r2SCAN+rVV10 run on Mo(110) on HfO2(210) (polar orthorhombic hafnia structure) (remark: this method failed a lab check: a work of adhesion's change between two substrates) finished: interfacial cleavage energy = 1.78 J/m2, effective work of adhesion min(W_sep, 2γ_metal) = 1.78 J/m2, angle of contact = 118 deg